Calculated properties

K2PtC2 (P-3m1) | TPSS | electron effective mass: 0.27 m_e